Calculated properties

- COOH on Ru(0001) with 1.3 dmpd nm⁻² preadsorbed, 1.59 nm² cell, dmpd: 2,4-dimethylpentadienyl: r2SCAN+rVV10//rev-vdW-DF2 (remark: the same calculation in rev-vdW-DF2 missed its lab check on clean surfaces) ΔE_f (vs. H2O(g), CH4(g), H2(g)) 1.03 eV